We ran MACE-MPA-0 (machine-learned potential) on Ca2SnS3O (space group Pmc21) (remark: doubtful: the cell and its end members may not have kept one structure) and found that its Ca2SnO4–Ca2SnS4 mixing energy (Pbam endmembers as reference) is 170.0 meV atom⁻¹. When trigonal Y-Zn-Ga compound Y3ZnGa2 (space group No. 164) is calculated with r2SCAN, the a-axis lattice constant is 5.039 angstrom, the c is 12.34 angstrom, the mass density is 5.770 g/cm³, the ⟨dNN⟩ is 3.060 angstrom and the shortest interatomic contact is 3.027 angstrom. We ran HSE06 on the (110) surface of MoCr (space group Pm-3m) (12.7 Å film) and found that its computed E_gap is 0.0 eV. When a neutral Sn vacancy in Mg4Au2Sn (space group R-3m) (28-atom cell) is calculated with AM05, the near-Fermi-level density of states (DOS, window half-width ≈ 0.4 eV) is 0.352 states/eV per atom. When Mn_Ru in cubic Mg-La-Ru compound MgLa4Ru (space group No. 216) (substitution level 1/4) is calculated with PET-OMat-S (machine-learned potential), the substitutional energy is 1.7 eV. When HfPdAgIn (space group F-43m) is calculated with PBEsol, the C44 is 75.37 GPa and the polycrystalline Poisson's ratio ν (Hill average) is 0.399. We ran r2SCAN on I_Cl in monoclinic PbCO2Cl (space group No. 12) (substitution level 1/8) and found that its computed largest energy gap near the Fermi level is 3.117 eV and its computed electronic gap between occupied and empty levels is 3.117 eV. We ran PET-OMat-S (machine-learned potential) on P_Se (next to 3 Cu and 3 Hf) in triclinic copper hafnium selenide (Cu2HfSe3) (space group No. 2) (substitution level 1/12) and found that its substitutional energy is 0.7 eV.